DFT results

amorphous In-Zn mixed oxide with a molar In-to-Zn ratio of 5:1, O atom (bonded to 4 In; 3.64 Å from the defect) at an O vacancy with one H 3.4 Å away (charge -1; as H on metal; the missing O was bonded to 3 In and 1 Zn; the metals nearest to the vacant site are In at 1.7 Å, In at 2.0 Å, In at 2.4 Å, In at 2.5 Å and Zn at 3.7 Å) by DFT-r2SCAN (remark: not checked against measurements; a learned potential made the glass; the structure isn't a minimum in HSE06; it may ionize in a larger cell; metals trap two of the electrons, and in HSE06 such forms are almost never as stable as charge +1; without the cell's charged background, about 0.2 eV higher per unit of positive charge; with the core hole its sign may differ) → O 1s binding energy shift without final-state effects, relative to the O average in the defect-free film 0.40 eV, initial-state ΔBE(O 1s) vs. the same atom without the defect 0.11 eV
amorphous Ga-Zn mixed oxide with a molar Ga-to-Zn ratio of 5:1, O atom (bonded to 2 Ga and 1 Zn; 3.92 Å from the defect) at interstitial H (charge +1; as a hydroxyl; nearest metals Ga at 2.3 Å, Ga at 2.5 Å, Zn at 2.6 Å, Ga at 2.6 Å and Zn at 3.1 Å) by DFT-r2SCAN (remark: not checked against measurements; a learned potential made the glass; without the cell's charged background, about 0.2 eV higher per unit of positive charge; with the core hole its sign may differ) → O 1s binding energy shift without final-state effects, relative to the O average in the defect-free film 0.43 eV, initial-state ΔBE(O 1s) vs. the same atom without the defect 0.57 eV
amorphous InGaZnO₄ with a low mass density of 5.53 g cm⁻³, O atom (bonded to 3 In; 2.94 Å from the defect) at an O vacancy holding two H (charge 0; as two H on metals; the missing O was bonded to 3 In and 1 Ga; nearest metals Ga at 1.9 Å, In at 2.3 Å, In at 2.4 Å, In at 2.8 Å and Zn at 3.3 Å) by DFT-r2SCAN (remark: not checked against measurements; a learned potential made the glass; includes a lasting rearrangement of the glass; with the core hole its sign may differ) → O 1s binding energy shift without final-state effects, relative to the O average in the defect-free film -0.24 eV, initial-state ΔBE(O 1s) vs. the same atom without the defect 0.16 eV
a-In–Ga–Zn–O with cation ratio In:Ga:Zn = 1:2:1, O atom (bonded to 1 In and 2 Ga; 2.78 Å from the defect) at interstitial H (charge +1; as a hydroxyl; nearest metals Zn at 2.2 Å, Zn at 2.6 Å, Ga at 2.7 Å, Ga at 2.8 Å and In at 2.9 Å) by DFT-r2SCAN (remark: not checked against measurements; a learned potential made the glass; without the cell's charged background, about 0.2 eV higher per unit of positive charge; with the core hole its sign may differ) → O 1s binding energy shift without final-state effects, relative to the O average in the defect-free film 0.26 eV, initial-state ΔBE(O 1s) vs. the same atom without the defect -0.10 eV
amorphous In-Zn mixed oxide with a molar In-to-Zn ratio of 2:1, O atom (bonded to 3 In; 3.62 Å from the defect) at an O vacancy (charge +2; the missing O was bonded to 2 In and 1 Zn; nearest metals Zn at 1.5 Å, In at 2.1 Å, Zn at 2.7 Å, In at 2.9 Å and Zn at 3.1 Å) by DFT-r2SCAN (remark: not checked against measurements; a learned potential made the glass; without the cell's charged background, about 0.2 eV higher per unit of positive charge; with the core hole its sign may differ) → O 1s binding energy shift without final-state effects, relative to the O average in the defect-free film -0.33 eV, initial-state ΔBE(O 1s) vs. the same atom without the defect -0.06 eV
a-In–Ga–Zn–O with cation ratio In:Ga:Zn = 2:3:1, O atom (bonded to 1 In, 1 Ga and 1 Zn; 3.43 Å from the defect) at an O vacancy (charge +2; the missing O was bonded to 1 In and 2 Ga; nearest metals Ga at 2.4 Å, In at 2.5 Å, Ga at 3.4 Å, In at 3.4 Å and Ga at 3.4 Å) by DFT-r2SCAN (remark: not checked against measurements; a learned potential made the glass; includes a lasting rearrangement of the glass; without the cell's charged background, about 0.2 eV higher per unit of positive charge; with the core hole its sign may differ) → O 1s binding energy shift without final-state effects, relative to the O average in the defect-free film -0.08 eV, initial-state ΔBE(O 1s) vs. the same atom without the defect 0.01 eV
amorphous Ga-Zn mixed oxide with a molar Ga-to-Zn ratio of 1:2, O atom (bonded to 1 Ga and 2 Zn; 2.51 Å from the defect) at interstitial H (charge -1; as a hydroxyl; nearest metals Zn at 2.5 Å, Zn at 2.6 Å, Ga at 2.7 Å, Zn at 2.7 Å and Ga at 2.7 Å) by DFT-r2SCAN (remark: not checked against measurements; a learned potential made the glass; metals trap two of the electrons, and in HSE06 such forms are almost never as stable as charge +1; includes a lasting rearrangement of the glass; without the cell's charged background, about 0.2 eV higher per unit of positive charge; with the core hole its sign may differ) → O 1s binding energy shift without final-state effects, relative to the O average in the defect-free film -0.36 eV, initial-state ΔBE(O 1s) vs. the same atom without the defect -0.23 eV
a-In–Ga–Zn–O with cation ratio In:Ga:Zn = 3:2:1, O atom (bonded to 2 In and 1 Ga; 3.01 Å from the defect) at an O vacancy (charge 0; the missing O was bonded to 1 In and 2 Ga; nearest metals Ga at 1.5 Å, Ga at 1.7 Å, In at 2.7 Å, Ga at 3.3 Å and Zn at 3.6 Å) by DFT-r2SCAN (remark: not checked against measurements; a learned potential made the glass; with the core hole its sign may differ) → O 1s binding energy shift without final-state effects, relative to the O average in the defect-free film -0.27 eV, initial-state ΔBE(O 1s) vs. the same atom without the defect -0.12 eV